First-principles data

BaLu2Si3O10 (space group P21/m) by r²SCAN -> elastic constant (C11) 178 GPa, elastic constant (C12) 75.2 GPa, elastic constant (C13) 78.8 GPa, elastic constant (C22) 151 GPa, elastic constant (C23) 62.8 GPa, elastic constant (C33) 236 GPa
BiCd3GaO6 (space group #160) by r²SCAN -> energy above hull 100 meV/atom, cohesive energy 3.67 eV/atom, density 7.13 g/cm³, formation energy with spin-orbit coupling -1.313 eV/atom
La2U2S9 (space group Pmma) by r²SCAN -> sizes of spin moments (with spin-orbit coupling, U) 1.65 μB, net spin moment (with spin-orbit coupling) 3.52 μB per formula unit
K2Cu2PuTe4 (space group C2/m) by r²SCAN+rVV10 -> states at Fermi level with spin-orbit coupling 0.54 per eV per atom